Calculated properties

CH2CCH2 adsorbed on Al/Cu-terminated η2-CuAl(001) (axes b < c < a) by detailed balance with unit sticking on RPBE//rev-vdW-DF2 (remark: the same calculation in rev-vdW-DF2 missed its lab check on binding energies) → log10 k_des(200 °C) in s⁻¹ 1.4, log10 k_des(300 °C) in s⁻¹ 4.3, log10 k_des(400 °C) in s⁻¹ 6.2
manganese cluster of 4 atoms on Ru(0001) precovered with a complete H layer in fcc threefold hollows, lowest-energy structure found, unreacted with the surface by r2SCAN+rVV10 (remark: this method missed its lab check; a larger cell may hold a lower, longer shape; rests on an intact structure that is metastable against reacting with the surface) → energy per atom to break the cluster up completely into isolated adatoms on the surface 0.36 eV, energy cost of splitting off one atom as an isolated adatom 0.50 eV, E_bind per atom, free-atom reference (positive = stable) 2.98 eV, ΔE of fission into supported clusters of size 2 and 2 0.96 eV
o-HfO2 (space group Pca2_1, No. 29), (V_O–Si_Hf) defect complex, charge +1, spin 1/2, on the O site with 4 Hf at a mean 2.18 Å, about C1 symmetry, nucleus: O with 4 Hf at 2.12 to 2.32 Å, 4.11 Å from the atom with the most spin by HSE06 hybrid DFT (remark: the electron may be partly the host's own) → smallest-magnitude principal value of the ¹⁷O hyperfine tensor -3.92 MHz, ¹⁷O A-tensor eigenvalue of intermediate magnitude -4.11 MHz, largest-magnitude principal value of the ¹⁷O hyperfine tensor -12.5 MHz, core correction A_1c to the ¹⁷O Fermi-contact hyperfine coupling 1.50 MHz
gaseous FSO3H, name: fluorosulfonic acid by G0W0@ωB97X-D3(BJ)//ωB97X-D3(BJ) (remark: not checked against measurements) → binding energy of occupied level 10 counted down from the HOMO, degenerate levels counted once 21.4 eV, binding energy of occupied level 11 counted down from the HOMO, degenerate levels counted once 23.6 eV, binding energy of occupied level 12 counted down from the HOMO, degenerate levels counted once 33.2 eV, binding energy of occupied level 13 counted down from the HOMO, degenerate levels counted once 34.1 eV, binding energy of occupied level 14 counted down from the HOMO, degenerate levels counted once 36.3 eV, binding energy of occupied level 15 counted down from the HOMO, degenerate levels counted once 40.4 eV